Calculated properties

- Ca2Cs2PAs (I-4m2): vdW-DF-cx (remark: doubtful: it includes the strain energy of another functional's geometry) ΔE vs. P4mm order -0.320 meV per atom
- Pb3Si3C8 (R3m), at the lattice parameters of Ge3Si3C8: HSE06 calculated band-gap energy 0.0 eV